At the GGA-PBEsol level, the band of the symmetric Mo-N stretch of NH bonded to two Mo and N (mixed with the skeletal bend at NH bonded to two Mo and N; one mode per cell) at the reacting site after the step N2H4 → NHNH2* + H* (N2H4 dissociates at a bond to H) on pristine Mo(110) slab (1.1 nm² cell) (remark: not checked against measurements; the product may have lower forms) shows an infrared intensity I⊥ (per cell, field perpendicular to the surface plane) of 0.2 km/mol.